Computed values

At the HSE06 level, copper aluminum sulfide (CuAlS₂) (P4₂/m, no. 84) (cell parameters taken from CuAlSe₂) shows a calculated smallest direct gap of 4.461 eV and a directional harmonic mean hole mass ⟨1/m_h*⟩⁻¹ of 1.556 mₑ. Experiment gives unstrained CuAlS2 (I-42d) a band gap of 3.45 eV and a hole mass of 1.1 m_e (single crystal, heavy holes, topmost valence band V1, from exciton translation mass 1.0-1.3, exciton reflectivity analysis).

At the r2SCAN level, Ag1 Sc1 Se4 Zr1 (Imma, no. 74) shows a calculated smallest direct gap of 0.510 eV.